Simulation summary

* hydroxylated α-cristobalite SiO2(101) with 4.9 single silanols per nm², reaction Hf-O-H* + ZrCl4 → Hf-O-ZrCl3* + HCl (next cycle's ligand exchange; following O-H* + HfCl4 → O-HfCl3* + HCl and then O-HfCl3* + H2O → O-HfCl2(OH)* + HCl and then O-HfCl2(OH)* + H2O → O-HfCl(OH)2* + HCl and then O-HfCl(OH)2* + H2O → O-Hf(OH)3* + HCl; the grafted Hf is bonded to one O and one OH of the surface), 1.63 nm² slab cell: r2SCAN+rVV10 (remark: this method missed its lab check on barriers; a lower path may exist) transition-state energy relative to the separated reactants -0.77 eV, ΔE‡_rev (adsorbed products) 0.01 eV